Formula; Space group; Theory; Remark; Electron effective mass m* [m0]
triclinic C4H5IN2O; #2; r2SCAN+D3(BJ)-ATM; doubtful; 1.47